Simulation summary

r2SCAN gives GdF₃ [P6₃/m] an elastic stiffness constant C44 of 49.02 GPa, a max. atomic spin moment ms of 6.882 μB, an isotropic Poisson ratio (VRH) of 0.293, a longitudinal wave velocity of the polycrystalline aggregate of 4.263 km/s, a speed of sound (shear waves, polycrystal) of 2.305 km/s and a ΘD (elastic) of 316.9 K.